Simulation summary

* BaAg2Se2 (I4/mmm): r²SCAN+rVV10 density ρ 6.92 g/cc, E_hull (compound itself excluded from the hull) 9 meV per atom, cohesive energy 3.83 eV per atom
* SrBiAs (P21/m): r2SCAN density ρ 6.69 g/cc, E_hull (compound itself excluded from the hull) 52 meV per atom, cohesive energy 3.12 eV per atom, Fermi-level density of states 0.27 per eV per atom
* Cs2RbYF6 (P-1): r2SCAN density ρ 4.14 g/cc, E_hull (compound itself excluded from the hull) -6 meV per atom, cohesive energy 4.73 eV per atom
* ThIrGa (P-62m): r2SCAN density ρ 13.31 g/cc, E_hull (compound itself excluded from the hull) -56 meV per atom, cohesive energy 6.29 eV per atom, Fermi-level density of states 0.57 per eV per atom
* NaHgAs (P63/mmc): r²SCAN+rVV10 density ρ 6.85 g/cc, E_hull (compound itself excluded from the hull) 23 meV per atom, cohesive energy 1.96 eV per atom, Fermi-level density of states 0.04 per eV per atom
* Rb2NiF6 (Fm-3m): r²SCAN+rVV10 density ρ 4.00 g/cc, E_hull (compound itself excluded from the hull) -113 meV per atom, cohesive energy 3.85 eV per atom
* Sr3Cu2S2F4 (I4/mmm): optB86b-vdW density ρ 4.84 g/cc, E_hull (compound itself excluded from the hull) 5 meV per atom
* Ta2MoH2 (Imm2): r2SCAN density ρ 13.46 g/cc, E_hull (compound itself excluded from the hull) 34 meV per atom, Fermi-level density of states 0.25 per eV per atom